Al$_{0.67}$Sc$_{0.33}$N:Zn,Ti (4.17 and 4.17 cat%, respectively), layered hexagonal structure with the layers fixed flat, σ = 0, single SQS configuration, Al$_{28}$Sc$_{16}$Ti$_2$Zn$_2$N$_{48}$
functional: r2SCAN+rVV10
Al effective coordination number: 4.5
mean bond distance of Al to its bonded neighbours: 1.975 Å
Sc effective coordination number: 4.8
mean bond distance of Sc to its bonded neighbours: 2.112 Å
Ti effective coordination number: 4.8
mean bond distance of Ti to its bonded neighbours: 1.997 Å